wurtzite aluminum nitride, Sc_Al–Zr_Al, charge 0, spin 1/2, about C1 symmetry, nucleus: Al with 4 N at 1.88 to 1.89 Å, 3.2 Å from the atom with the most spin by r2SCAN on HSE06 geometries => ²⁷Al nuclear quadrupole coupling constant (NQCC) 1.61 MHz, site spin magnetisation (Voronoi-cell integration) 0.005 electrons